formula, space group, system, theory, ⟨ε_∞⟩, zero-frequency electronic refractive index (directional average)
I4InNaRb2, P2/m, -0.75% (100) biaxial strain, r2SCAN+D3(BJ)-ATM, 3.415, 1.848
Ca2InSbO6, C2/m, +1.6% biaxial strain in the (100) plane, r2SCAN+D3(BJ)-ATM, 3.911, 1.978